Computed values

PBEsol gives MgPbP2 (I-42d) (+2.4% uniaxial strain along [001], other dimensions held) a photon energy at which the absorption coefficient reaches 10 μm⁻¹ of 1.221 eV, a reflectance (589 nm) of 35.96 %, a RI at 589 nm of 3.261, an extinction coefficient κ (λ = 589 nm) of 1.487, a RI at 193 nm of 1.311 and an extinction coefficient κ (λ = 193 nm) of 2.344.